DFT results

| crystal | system | functional | remark | result |
|---|---|---|---|---|
| (0001) surface of α-Al2O3, hydroxylated with 15.3 bridging OH per nm² | reaction O-Ta(NMe2)4* + H2O → O-Ta(NMe2)3(OH)* + HNMe2 (co-reactant's ligand exchange; following O-H* + Ta(NMe2)5 → O-Ta(NMe2)4* + HNMe2; the grafted Ta is bonded to one O of the surface), 1.37 nm² cell | r2SCAN+rVV10 | - | zero-point correction to the activation barrier (from the adsorbed state) -0.04 eV; zero-point correction to the transition-state energy (relative to the separated reactants) 0.05 eV; zero-point correction to the adsorption energy before reaction 0.09 eV; zero-point correction to the reaction energy (from the separated reactants to the separated products) 0.08 eV |
| amorphous SiO2 with 4.1 OH per nm² | reaction O-H* + O-Ni(C5H5)* → (O)2Ni* + CpH (later ligand exchange; following O-H* + NiCp2 → O-Ni(C5H5)* + CpH; the grafted Ni is bonded to one O and one OH of the surface), 1.45 nm² cell | r2SCAN+rVV10 | one patch of a glass that a learned potential made | zero-point correction to the activation barrier -0.13 eV; zero-point correction to the reaction energy (to the separated products) -0.05 eV |
| β-Ga2O3(010), hydroxylated, terminal OH 5.8 nm⁻², bridging OH 5.8 nm⁻² | reaction O-H* + ZrCp(NMe2)3 → O-Zr(C5H5)(NMe2)2* + HNMe2 (first ligand exchange), 1.37 nm² cell | r2SCAN+rVV10 | - | zero-point correction to the activation barrier (from the adsorbed state) -0.06 eV; zero-point correction to the transition-state energy (relative to the separated reactants) -0.05 eV; zero-point correction to the adsorption energy before reaction 0.01 eV; zero-point correction to the reaction energy (from the separated reactants to the separated products) 0.01 eV |
| Ge(110) with a full layer of F, one on each top Ge atom | etch step (*Ge)(*GeF)2GeF + NH3(g) → (*Ge)(*GeF)2Ge(NH2) + HF(g) (NH3 replacing F), 1.36 nm² cell | r2SCAN+rVV10 | - | zero-point correction to the activation barrier (from the adsorbed state) -0.11 eV; zero-point correction to the transition-state energy (relative to the separated reactants) 0.01 eV; zero-point correction to the adsorption energy before reaction 0.13 eV; zero-point correction to the reaction energy (from the separated reactants to the separated products) -0.04 eV |